{"compound": "Ca6Se3Te2S", "space_group": "C2/m", "method": "mBJ", "calculated band gap [eV]": 2.55}
{"compound": "orthorhombic Ir1 V5", "space_group": "Cmmm", "method": "RPA@r2SCAN", "formation energy [eV/atom]": -0.33}